With r2SCAN, we obtain for ordered Mg0.4Cd0.2Zn0.4Te (C2) (temperature: 300) a lattice contribution to the c-axis thermal conductivity at 300 K from Boltzmann transport theory at the r2SCAN level of 6.61 W/m·K and a lattice thermal conductivity enhancement on isotopic purification at 300 K (r2SCAN) of 2.11 %.